bare Co(0001) surface, surface Co atom (bonded to 9 Co, and to C of the adsorbate; level with the adsorbate-free surface's top heavy atom) beside intact adsorbed benzotriazole, adsorption density 1.19 nm⁻² | RPBE ΔSCF on r2SCAN+rVV10 geometries (remark: its lab check passed, but had no case like this; about the mean of a spin-split line) | XPS chemical shift of Co 2p3/2 from the substrate component -0.19 eV